Calculated properties

Crystal & Space group & System & Method & Remark & Result \\
\hline
hydroxylated α-cristobalite SiO$_{2}$(101) (single silanols, 4.9 OH/nm²) & - & band of the antisymmetric Al-O stretch of OH bonded to Al (mixed with the bend of OH bonded to Si; one mode per cell) at the reacting site before the step Al-O-H* + Hf(NMe2)4 → Al-O-Hf(NMe2)3* + HNMe2 (earlier: AlMe3 monomer binds at O-H and loses Me as CH4, then H2O replaces the grafted group's Me with OH, releasing CH4 (twice)), 1.6 nm² cell & rev-vdW-DF2 & such values missed their lab check in r2SCAN+rVV10 & wave number (harmonic) 847 cm^-1 \\
wurtzite gallium nitride & P6$_{3}$mc, no. 186 & B dopant on a Ga site neighboring a Mg dopant on a Ga site, charge 0, C1 symmetry, local vibrational mode: the 9th highest of 9, in a phonon gap & DFT (r2SCAN) & its lab check passed, but had no case like this & wave number within the harmonic approximation 411 cm^-1; harmonic LVM frequency for ¹⁰B instead of ¹¹B at the defect B site 414 cm^-1 \\
amorphous Si3N4 with 4.3 F and 4.3 NH per nm² & - & band of the Si-F stretch of F bonded to Si (the higher in wavenumber of 2 such; one mode per cell), 1.2 nm² cell & DFT (PBEsol) & such values missed their lab check in r2SCAN+rVV10; one small patch, and a learned potential made the glass & wave number (harmonic) 911 cm^-1 \\
wurtzite ZnO & P63mc & N on O's site next to a vacancy of Zn, charge -2, Cs symmetry, local vibrational mode: the 2nd highest of 3, mainly a stretch of Zn-N & HSE06 at r2SCAN's lattice & its lab check passed, but had no case like this & wave number within the harmonic approximation 647 cm^-1 \\
otherwise H-covered Si(110) & - & band of the rock of CH3 bonded to Si (mixed with the rock of CH3 bonded to Ga; 2 modes per cell) at the reacting site after the step Ga(CH3)3(g) → Ga(CH3)2* + CH3* (at two bonded surface atoms (bare Si and bare Si)), 1.3 nm² cell & r2SCAN+rVV10 & the product may have lower forms & ω$_{harm}$ (intensity-weighted mean) 777 cm^-1; vibrational wavenumber in the harmonic approximation with hydrogen exchanged for deuterium 612 cm^-1 \\
bare Al(111) surface & - & band of the Mo-O stretch of O bonded to Al and Mo (one mode per cell) at the reacting site after the step MoO2Cl2 → MoOCl2* + O*, 1.1 nm² cell & r2SCAN+rVV10 & such values missed their lab check in r2SCAN+rVV10; the product may have lower forms & wave number (harmonic) 700 cm^-1 \\
cubic indium oxide & - & N dopant on an O site neighboring a Ti dopant on an In site, charge 0, C1 symmetry, local vibrational mode: the highest of 3, mainly a stretch of Ti-N & HSE06 at r2SCAN's lattice & its lab check passed, but had no case like this; the structure may be metastable in r2SCAN & wave number within the harmonic approximation 781 cm^-1 \\
zinc-blende Si$_{0.5}$Ge$_{0.5}$ & - & P dopant on a Ge site neighboring O in an interstitial position, an ordered alloy, charge -1, C2v symmetry, local vibrational mode: the 8th highest of 8, in a phonon gap & DFT (r2SCAN) & its lab check passed, but had no case like this & wave number within the harmonic approximation 263 cm^-1; harmonic vibrational frequency with ¹⁸O substituted for ¹⁶O at the defect O atom 259 cm^-1 \\
cubic yttrium oxide & Ia$\bar{3}$, no. 206 & Al dopant on an Y site neighboring a N dopant on an O site, charge +2, C1 symmetry, local vibrational mode: the 2nd highest of 5, shared by the defect's Al and N & HSE06 at r2SCAN's lattice & its lab check passed, but had no case like this & wave number within the harmonic approximation 720 cm^-1 \\
2H-WSe2 & P63/mmc & P on Se's site next to Ta on W's site, 2H polytype, at the measured lattice, charge 0, Cs symmetry, local vibrational mode: the highest of 3 & RPBE & - & wave number within the harmonic approximation 364 cm^-1 \\
(2×1)-O on Mo(110), 0.5 ML, threefold hollow adsorption & - & band of the rock of CH3 bonded to N (the 2nd highest in wavenumber of 4 such; one mode per cell) at the reacting site after the step SiMe3(NMe2) → SiMe3* + NMe2*, 1.1 nm² cell & DFT (PBEsol) & such values missed their lab check in r2SCAN+rVV10; the product may have lower forms & wave number (harmonic) 1117 cm^-1 \\
rhombohedral LaAlO3 & R-3c & interstitial H, charge -1, Ci symmetry, local vibrational mode: the 3rd highest of 3 & PBEsol at r2SCAN's lattice & - & harmonic vibrational frequency (80-site supercell, single k-point) 1010 cm^-1 \\
α-alumina & - & C dopant on an Al site neighboring a vacancy on the Al sublattice, charge +2, C1 but nearly C3 symmetry, local vibrational mode: the highest of 3 & PBEsol at r2SCAN's lattice & its lab check passed, but had no case like this; the ground state's spin is unsure & wave number within the harmonic approximation 1468 cm^-1 \\
bare Co(0001) & - & band of the C-H stretch of CH bonded to two C (2 modes per cell) at the reacting site after the step aniline → NHPh* + H* (aniline dissociates at a bond to H), 0.8 nm² cell & rev-vdW-DF2 & such values missed their lab check in r2SCAN+rVV10; the product may have lower forms & ω$_{harm}$ (intensity-weighted mean) 2989 cm^-1 \\
aminated monoclinic HfO2(001), with 3.8 bridging NH2 and 3.8 bridging OH per nm² & - & band of the rock of CH3 bonded to Si (the highest in wavenumber of 3 such; 3 modes per cell) at the reacting site after the step N-H* + SiMe3(NMe2) → N-SiMe3* + HNMe2, 1.1 nm² cell & DFT (PBEsol) & such values missed their lab check in r2SCAN+rVV10; the product may have lower forms & ω$_{harm}$ (intensity-weighted mean) 847 cm^-1 \\
zinc-blende boron arsenide & - & C dopant on an As site neighboring H in an interstitial position, charge 0, C3v symmetry, local vibrational mode: the 4th highest of 9 & DFT (r2SCAN) & - & wave number within the harmonic approximation 781 cm^-1; harmonic vibrational wavenumber after ¹²C → ¹³C isotopic substitution of the defect's C 766 cm^-1 \\